Formula & Space group & Method & Remark & Result \\
\hline
NaBrF$_2$ & R-3m & GGA-PBEsol & without LO-TO splitting & top optical phonon 486 cm⁻¹ \\
Hg$_3$S$_2$Te & I-4m2 & WC & - & energy of formation -0.23 eV per atom \\
HfWAlC & P-6m2 & GGA-PBEsol & - & volume 14.5 Å³ per atom \\
BiMn$_2$SbO$_6$ & R3 & RPBE & - & largest spin moment on one atom 3.357 μB \\